DFT results

PBEsol run on VWIr2 (P4/mmm), neutral He interstitial, 32-atom cell, from the pure elements finished: formation energy = 4.74 eV
PBEsol run on HfZr3Sb2P2 (P3m1), neutral Zr vacancy (site 1 of 3), 32-atom cell, from the pure elements finished: formation energy = 4.04 eV